DFT results

Q: What does DFT-r2SCAN give for an O atom (bonded to 1 In and 2 Ga; 2.50 Å from the defect) at an O vacancy holding one H (charge -1; as H on metal; the missing O was bonded to 1 In, 2 Ga and 1 Zn; nearest metals Ga at 1.9 Å, Ga at 2.2 Å, In at 2.3 Å, Ga at 2.9 Å and Zn at 3.0 Å) in amorphous InGaZnO4 with a low mass density of 4.75 g cm⁻³ (remark: not checked against measurements; a learned potential made the glass; metals trap two of the electrons, and in HSE06 such forms are almost never as stable as charge +1; without the cell's charged background, about 0.2 eV higher per unit of positive charge; with the core hole its sign may differ)?
A: The ΔEB(O 1s, initial state) with respect to the pristine-film O average is 0.27 eV and the initial-state oxygen 1s core-electron binding energy minus that of the same atom without the defect is 0.39 eV.

Task: estimate the DFT-r2SCAN result for a H–H defect pair (H_{i}–H_{i}) in low quartz (silicon dioxide) (charge 0, C2 symmetry, atom: the other of the defect's two H, with 1 H as neighbours).
Answer: largest principal self-force constant with all other atoms frozen 38.6 eV/Å², on-site force constant along the intermediate principal axis (all other atoms fixed) 2.15 eV/Å², on-site force constant along the softest direction (all other atoms fixed) 1.31 eV/Å² and decrease in harmonic zero-point energy on replacing hydrogen with deuterium 68 meV

Q: What does RPBE//r2SCAN+rVV10 give for the reaction Hf* + Cl* + CH3OH(g) → Hf(OCH3)* + HCl(g) at a top Hf atom (originally bonded to 4 O and 3 Cl) on HfO2(-111) (monoclinic, chlorinated surface, 9.2 Cl/nm²) (1.31 nm² cell) (remark: not checked against measurements; includes the strain of a crowded layer; may include a rearrangement of the surface)?
A: The ΔE_rxn for the ligand-uptake step is -0.24 eV.

Task: estimate the r2SCAN+rVV10 on rescaled rev-vdW-DF2 geometries result for C outdiffusion at Mo(321) (stepped surface) (1.8 C atoms/nm², from its most stable site 2.15 to 4.3 Å deep to that up to 2.15 Å deep).
Answer: overall classical barrier height (ZPE excluded) 1.53 eV